compound  space group  theory  volume per atom [Å³ per atom]
Bi2 Cl2 O1 S1  P-4m2  SevenNet-l3i5 (machine-learned potential)  22.4